First-principles data

[r2SCAN] WN (Pm-3m), diffusion of interstitial Ru (remark: not checked against measurements; a lower path may be missing): migration energy for three-dimensional diffusion = 5.01 eV, formation energy of the highest transition state for Ru migration, referenced to bulk Ru = 6.71 eV
[PBEsol] hcp Ru (P63/mmc), Ga migration by the vacancy mechanism, path: the lowest for long-range travel, on Ru's site, paired with a vacancy of Ru: migration barrier = 2.23 eV